Calculated properties

Crystal & Symmetry & Case & Functional & Remark & Result \\
\hline
Sc5Co4In intermetallic & P4/mmm, No. 123 & - & DFT-PBEsol & - & density of states N(E) averaged over approximately EF ± 0.2 eV 0.498 states/eV per atom; spin polarization near the Fermi level 27.60 %; max. atomic spin moment ms 0.534 μB; magnetocrystalline anisotropy per atom (positive favours an easy axis over an easy plane) -0.004 meV/atom; volumetric magnetocrystalline anisotropy Kmc (positive for easy axis, negative for easy plane) -0.043 MJ/m³; M_orb for the most magnetic atomic species 0.020 μB \\
Ba5As3 & P63/mcm & - & OFR2 & - & density of states N(E) averaged over approximately EF ± 0.4 eV 0.360 states/eV per atom \\
Zr5Ta & P-62m & - & LDA (VWN) & - & density of states N(E) averaged over approximately EF ± 0.2 eV 1.420 states/eV per atom \\
RhPtAl2 & Fm-3m & on the lattice of RhNiAl2 & HSE12s & - & density of states N(E) averaged over approximately EF ± 0.2 eV 0.472 states/eV per atom; mean Fermi velocity ⟨vF⟩ 6.780 10⁵ m/s \\
mercury telluride (HgTe) & P6_3/mmc, No. 194 & - & optB86b-vdW & doubtful & mean Fermi velocity ⟨vF⟩ 3.031 10⁵ m/s \\
Ru5RhAl6 & Cmmm & - & PET-OMat-S (machine-learned potential) & - & formation energy -0.71 eV atom⁻¹ \\
CuFSe & C2/m, No. 12 & - & RPA@r²SCAN & - & formation energy -0.70 eV atom⁻¹ \\
C10H7Sb3 & P-1 & - & r²SCAN+D3(BJ) & - & computed Eg (direct) 0.805 eV \\
magnesium mercury zinc sulfide (MgHg4Zn3S8) & P3m1, No. 156 & - & PBEsol+D3(BJ) & - & computed Eg (direct) 0.566 eV \\
ClCoO3Sr2 & P4/nmm, No. 129 & without spin polarization & DFT-PBEsol & - & density of states N(E) averaged over approximately EF ± 0.4 eV 0.510 states/eV per atom; energy relative to the ferromagnetically initialized state -26.03 meV per Co atom \\
hafnium titanium selenide (HfTi3Se8) & C2/m, No. 12 & - & revTPSS & - & density of states N(E) averaged over approximately EF ± 0.4 eV 0.257 states/eV per atom \\
RuGa2 intermetallic & P4/mmm, No. 123 & - & OFR2 & - & average volume per atom 15.9 A^3/atom \\
hafnium tantalum aluminum carbide (HfTa2AlC4) & P1, No. 1 & ordered, space group P1, 50% unlike pairs & DFT-PBEsol & - & average volume per atom 11.0 A^3/atom \\
C10H7F2N3O & P-1, No. 2 & 1 GPa & r²SCAN+D3(BJ) & doubtful & harmonic mean of the directional hole effective masses 1.996 m_0 \\
potassium sodium yttrium chloride (K2NaYCl6) & R-3, No. 148 & (0001) in-plane biaxial strain of -1.5% & DFT-PBEsol & - & median energy of optical transitions 9.229 eV; E_strain 1.946 meV/atom; mean in-plane stress σ∥ (positive = tensile) -0.544 GPa \\
TaMoRuCo4Rh & Amm2 & - & MS-PBEl & - & density of states N(E) averaged over approximately EF ± 0.2 eV 0.691 states/eV per atom \\